Simulation summary

orthorhombic La2MnSnSe5 (Cmc21) by r2SCAN+rVV10 -> La 5d orbital occupancy per atom 1.8, La 4f orbital occupancy per atom 0.2, occupied La 4f band centre relative to the VBM -1.95 eV, Mn 3d orbital occupancy per atom 5.4, occupied Mn 3d band centre relative to the VBM -3.01 eV, Sn 5s orbital occupancy per atom 1.9
trigonal BaAgMnCl6 (P-31c) by r2SCAN+U+rVV10 -> Ag-4d N(E_F) per eV per Ag atom 0.37, Ba-5d N(E_F) per eV per Ba atom 0.015, Mn-3d N(E_F) per eV per Mn atom 0.35, Cl-3p N(E_F) per eV per Cl atom 0.19
orthorhombic GaSn (Pmmn) by r2SCAN -> zz component of the Ga electric-field-gradient tensor in its principal axis system 2.83 ×10²¹ V/m², EFG asymmetry parameter η at the Ga site 0.38, absolute value of the nuclear quadrupole coupling constant of gallium 11.7 MHz, highest nuclear quadrupole resonance frequency of gallium 5.98 MHz, zz component of the Sn electric-field-gradient tensor in its principal axis system -3.36 ×10²¹ V/m², EFG asymmetry parameter η at the Sn site 0.38
Rb2Sn2BiSb (P3m1) by r2SCAN+rVV10 -> effective mass of electrons 0.11 mₑ
monoclinic KLiNpCl5 (C2/c) by r2SCAN+rVV10 shifted to the HSE06 gap -> static index of refraction (electronic only) 1.64, optical permittivity ε_opt 2.70, n(589 nm) 1.66, optical anisotropy Δn in the long-wavelength limit 0.019, birefringence (λ = 589 nm) 0.021, constringence 39
tetragonal YNi2GaSi (P4/nmm) by r2SCAN -> electronic density of states at the Fermi level N(E_F) 0.60 per eV per atom
Pd2GaAl4 (R-3m) by r2SCAN -> ε_2 at 0.5 eV excluding the intraband (Drude) term 43, ε_2 at 0.75 eV excluding the intraband (Drude) term 46, ε_2 at 1 eV excluding the intraband (Drude) term 33, ε_2 at 1.25 eV excluding the intraband (Drude) term 25, ε_2 at 1.5 eV excluding the intraband (Drude) term 20, ε_2 at 2 eV excluding the intraband (Drude) term 9.4
full-Heusler Mn2VSi by r2SCAN -> absorption cross section per particle volume (C_abs/V) for a small sphere immersed in water, 400 to 700 nm 5.5 μm²/μm³, absorption cross section per particle volume (C_abs/V) for a small sphere immersed in water, 700 to 1350 nm 1.8 μm²/μm³
orthorhombic NaMnAsO4 (Pnma) by r2SCAN+U -> absolute value of the nuclear quadrupole coupling constant of manganese 32.9 MHz, highest nuclear quadrupole resonance frequency of manganese 9.78 MHz, zz component of the As electric-field-gradient tensor in its principal axis system -2.68 ×10²¹ V/m², EFG asymmetry parameter η at the As site 0.48, absolute value of the nuclear quadrupole coupling constant of arsenic 20.2 MHz, highest nuclear quadrupole resonance frequency of arsenic 10.5 MHz
Fr2LiH3 (Cmcm) by r2SCAN+rVV10 -> m*_DOS (electrons) 1.6 mₑ, N_c at 300 K 5.2e+19 cm⁻³, energy separation between the two lowest conduction bands 0.00 eV, hole effective mass m_p* 1.9 mₑ, hole DOS mass m_dh 4.0 mₑ, effective density of states in the valence band at 300 K 2e+20 cm⁻³
C7H3Cl2NO4 (P-1) by r2SCAN+rVV10 -> m*_DOS (electrons) 5.8 mₑ, N_c at 300 K 3.5e+20 cm⁻³, energy separation between the two lowest conduction bands 0.01 eV, hole effective mass m_p* 2.7 mₑ, hole DOS mass m_dh 4.1 mₑ, effective density of states in the valence band at 300 K 2.1e+20 cm⁻³
trigonal Ac3CuGa2O9 (P-3m1) by r2SCAN -> nearest-neighbour bond length d(Ga–O) 1.96 Å, nearest-neighbour bond length d(Cu–O) 1.98 Å, nearest-neighbour bond length d(Ac–O) 2.75 Å